crystal  symmetry  functional  mh* (harmonic average over directions) [m₀]  G_VRH [GPa]  Young's modulus (Voigt–Reuss–Hill average) [GPa]  elastic tensor component C11 [GPa]  elastic tensor component C12 [GPa]
Zn3SeTe2  P3m1  PBE+D3(BJ)  0.192  23.82  62.12  90.38  36.49